DFT results

r²SCAN+rVV10 predicts that Ga2ZrI4Br2 [C2/m, #12] has an average QTAIM charge of Ga of 0.62 e, an average QTAIM charge of Zr of 2.10 e, an average QTAIM charge of I of -0.52 e and an average QTAIM charge of Br of -0.64 e.